Simulation summary

Crystal	Symmetry	System	Theory	Remark	Result	measured
C48H26N20	P-1	at 1.5 GPa	rVV10	-	longest distance from N to its first shell of neighbours 1.384 Å; change in volume -7.382 %	-
Hf3Ge2	No. 127	-	r²SCAN	-	volume 18.7 Å³/atom	-
NbMoIr2Co4	No. 65	-	PBEsol	-	density 13.52 g/cm³; mean distance to the nearest neighbour 2.573 Å; lattice constant a 7.277 Å; lattice constant b 7.394 Å; lattice constant c 3.694 Å; mean distance from the Nb site to its 12 nearest neighbours 2.612 Å	-
LiAgIn2Se4	No. 82	+2% biaxial strain in the (100) plane	PBEsol	-	electron effective mass 0.10 m_e	-
ordered HgS0.125Se0.875	No. 156	-	SevenNet-0 (machine-learned potential)	-	lowest optical phonon at the zone centre (negative if imaginary) 10.68 cm⁻¹	-
IrPt4Ni3Si4	No. 6	-	PBEsol	-	formation energy -0.66 eV/atom	-
NaSrHgBi	No. 216	-4.5% biaxial strain in the (001) plane	mTASK	-	electron effective mass 0.23 m_e	-
In2Te	No. 63	at 2 GPa	r²SCAN	-	lattice constant a 4.311 Å; lattice constant b 12.96 Å; lattice constant c 6.238 Å; density 6.809 g/cm³; mean distance to the nearest neighbour 3.043 Å; shortest distance from In to its first shell of neighbours 3.037 Å	In2Te (phase not stated) at ambient pressure: density 6.47 g/cm³
ordered Sn1.5Ge1.5Pb	No. 160	-	BEEF-vdW	-	density of states within about 0.2 eV of the Fermi level 0.133 states/eV per atom	-
KLuTe2	R-3m	-	MACE-MPA-0 (machine-learned potential)	-	lowest optical phonon at the zone centre (negative if imaginary) 77.10 cm⁻¹	-
ordered Rb0.5Na0.5O3	No. 12	-	MACE-MPA-0 (machine-learned potential)	doubtful: it relaxed to a cell whose proportions differ from the given one's by over 8%; without LO-TO splitting	highest zone-center phonon 1282 cm-1	-
γ-SeO2	No. 26	-3% biaxial strain in the (001) plane	PET-OMat-S+D3(BJ) (machine-learned potential)	-	energy relative to the unstrained cell 6.712 meV/atom; mean in-plane stress, positive in tension -2.649 GPa	-
Mo2WNi3AlGe2	No. 6	-	SevenNet-0 (machine-learned potential)	doubtful: it relaxed to a cell whose proportions differ from the given one's by over 8%	bulk modulus 198 GPa	-
ZnSiO3	No. 62	-	SevenNet-l3i5+D3(BJ) (machine-learned potential)	-	shear modulus (Hill average) 128.9 GPa; Young's modulus (Hill average) 333.4 GPa; Poisson's ratio (Hill average) 0.293; longitudinal speed of sound in a polycrystal 8.891 km/s; transverse speed of sound in a polycrystal 4.812 km/s; elastic Debye temperature 785.3 K	-
Mn2Co3PtNi2	No. 25	-	LDA	doubtful: it includes the strain energy of another functional's geometry	formation energy 0.13 eV/atom	-
YSc4AlN6	No. 10	-	PBEsol	doubtful: the gap is so narrow that the bands may be crossed or inverted	computed smallest direct gap 0.037 eV	-
Cu2O	No. 225	-	AM05	-	density of states within about 0.2 eV of the Fermi level 1.385 states/eV per atom; mean Fermi velocity 1.120 10⁵ m/s	-
Ti4Te5S	C2/m	-	BEEF-vdW	doubtful: it includes the strain energy of another functional's geometry	formation energy -0.78 eV/atom	-
Mg2ZnO3	No. 139	+1% biaxial strain in the (100) plane, other dimensions held	PBEsol	-	energy relative to the unstrained cell 2.155 meV/atom; mean in-plane stress, positive in tension 3.967 GPa	-
Zr3MnAl3Si2	No. 189	-	HSE06	-	elastic constant C33 259.0 GPa; elastic constant C44 125.7 GPa; Poisson's ratio (Hill average) 0.216; longitudinal speed of sound in a polycrystal 7.144 km/s; transverse speed of sound in a polycrystal 4.297 km/s; elastic Debye temperature 555.3 K	-
SrPdMnGe2	No. 119	-	MACE-MPA-0 (machine-learned potential)	-	volume 20.1 Å³/atom	-
LiHfPd2	No. 225	-	SevenNet-0 (machine-learned potential)	-	volume 16.2 Å³/atom	-
Cd4HgTe2Se3	Cm	+3% biaxial strain in the (100) plane, other dimensions held	r²SCAN	-	mean distance to the nearest neighbour 2.745 Å; shortest distance from Hg to its first shell of neighbours 2.742 Å; longest distance from Hg to its first shell of neighbours 2.776 Å	-
CH7P7O4	Pc	+1% biaxial strain in the (100) plane	HSE06+D3	-	longest distance from P to its first shell of neighbours 2.266 Å; strain normal to the (100) plane -0.332 %	-